Simulation summary

We ran HSE06 on r2SCAN geometries on an In atom (bonded to 4 O and 1 H; to 5 O without the defect; 1.97 Å from the defect) at an O vacancy holding two H (charge +2; as one H on metal and a hydroxyl; the missing O was bonded to 2 In and 1 Ga; nearest metals Ga at 1.7 Å, In at 2.0 Å, In at 2.4 Å, Ga at 3.3 Å and Zn at 3.8 Å) in reduced-density amorphous InGaZnO4 (ρ = 4.75 g cm⁻³) (remark: such values missed their lab check, which had only other elements; a learned potential made the glass) and found that its indium-115 quadrupolar coupling C_Q is -91 MHz. We ran r²SCAN on vacancy-assisted diffusion of substitutional nitrogen on oxygen sites in rutile SnO2 (space group P42/mnm) (path: the lowest for long-range travel along one line, charge +1) (remark: a rival form or path lies close; not checked against measurements) and found that its volume of migration, defined as +∂E_m/∂p is -1.5 Å3, its rate of change of the diffusion barrier with equibiaxial tensile strain in the (001) plane is 65 meV/%, its (∂E_m/∂ε)_min over orientations, uniaxial stress along [100], tension positive is -48 meV/% and its upper limit over orientations of the slope of hopping barrier versus tensile strain, uniaxial loading along [100] is 74 meV/%. When CH3NCH_ad → CH3NC_ad + H_ad on RhSi(011) (MnP-type, Si-terminated, axes b < a < c) is calculated with harmonic transition-state theory on rev-vdW-DF2 (remark: this method missed its lab check on barriers), the log10(k_1/s⁻¹), forward step, T = 200 °C is 2.0, the log10(k_1/s⁻¹), forward step, T = 300 °C is 4.0, the log10(k_1/s⁻¹), forward step, T = 400 °C is 5.4 and the log₁₀(k_−1/s⁻¹), reverse step, per site with θ = 1 for each reacting adsorbate, T = 300 °C is 8.6. When solid W(acac)(OMe)3O (molecular crystal in the P21/c structure, primitive cell of 4 formula units) is calculated with r2SCAN+rVV10//rev-vdW-DF2 (remark: the same calculation in rev-vdW-DF2 missed its lab check on differences between like compounds), the sublimation energy excluding zero-point and thermal contributions is 134.3 kJ/mol and the sublimation enthalpy ΔH_sub at 298 K is 129.1 kJ/mol.